Calculations on the reaction AsH2C(CH3)3(g) → AsHC(CH3)3* + H* (dissociative adsorption; AsHC(CH3)3 goes to the Ge rest atom and H to the Ge adatom) at an adatom and the nearest rest atom (bare Ge and bare Ge) on clean Ge(111)-2x2, adatom model (1.66 nm² slab cell) with r2SCAN+rVV10 yield a d(As–Ge) at the TS (bond formed) of 2.52 Å, a d(H–Ge) at the TS (bond formed) of 1.92 Å, a transition-state interatomic distance of the As–H bond broken in the reaction of 1.72 Å and a minimum possible magnitude of the imaginary frequency at the saddle point of 190 cm^-1.